Computed values

Calculations on Pd3RbO6 (C2/m, monoclinic) with r2SCAN yield a maximum local moment m_max of 0.53 μB, a magnetisation μ0M of 0.00 T and an E(lowest non-FM order) − E(FM) of -2 meV per magnetic atom.
Calculations on ordered Mg0.8Hg0.2S (R3m, rhombohedral) with HSE06 with spin-orbit coupling, on the junction's k-mesh yield a calculated energy gap Eg of the crystal forming the junction (spin-orbit interaction included) of 2.27 eV.
Calculations on AlScB3 (R-3m, rhombohedral) with r2SCAN yield a formation energy from the elements of -0.56 eV/atom.
With r2SCAN, we obtain for the In2Zn2O5 (11-20) surface (R3m, rhombohedral) a γ_surf of 0.94 J/m^2.
Calculations on Hg2Th (P63/mmc, hexagonal) with optB86b-vdW yield a formation energy from the elements of -0.32 eV/atom.
Calculations on Sc2GeO5 (C2/c, monoclinic) with HSE06 yield a calculated bandgap energy of 6.18 eV.
Calculations on UNiBa2O6 (Fm-3m, cubic) with r2SCAN+U (remark: without scattering by spins) yield an a-axis lattice thermal conductivity κ_lat at 300 K (r2SCAN+U, phonon BTE) of 4.58 W/m-K, a b-axis lattice thermal conductivity κl at T = 300 K from Boltzmann transport theory at the r²SCAN+U level of 4.58 W/m-K, a κL along c at 300 K (r2SCAN+U, phonon BTE) of 4.58 W/m-K, a largest eigenvalue of κ_lat (r2SCAN+U, phonon BTE, T = 300 K) of 4.58 W/m-K and an orientation-averaged κph at 300 K with all elements monoisotopic (Boltzmann transport, r2SCAN with a Hubbard U correction) of 4.59 W/m-K.
With r2SCAN0, we obtain for ordered Sr0.25Ca0.75O (Pm-3m, cubic) a calculated bandgap energy of 6.11 eV.
Calculations on Zr2Se3S3 (Pm) with r2SCAN yield a r2SCAN electronic dielectric constant of 7.91.
With r2SCAN, we obtain for MoTi4C4N (R-3m, rhombohedral) a formation energy from the elements of -1.00 eV/atom.
With r2SCAN, we obtain for RhLa3Se2 (I4/mmm, tetragonal) a G-modulus of 31 GPa and a tensile modulus of 81 GPa.
Calculations on β-Zr2O9P2 with BSE on r2SCAN yield a phosphorus K-edge XANES linear dichroic signal of 0.38 Mb and a BSE core-exciton binding energy of the first P K-edge peak of 1.0 eV.
With HSE06, we obtain for Sr2HoNbO6 (I4/m) (remark: 4f levels left out) a calculated Eg (direct) of 4.89 eV.
Calculations on SnMgLaH (P4/nmm, tetragonal) with r2SCAN yield a G-modulus of 43 GPa and a tensile modulus of 104 GPa.
Calculations on CuSb (P63/mmc, hexagonal) with r2SCAN, at 300 K with vibrations yield a vibrationally corrected r²SCAN volume at 300 K of 19.58 Å3/atom.
Calculations on Ba3Hf2O7 (I4/mmm) with G0W0 with spin-orbit coupling yield a calculated bandgap energy of 5.67 eV.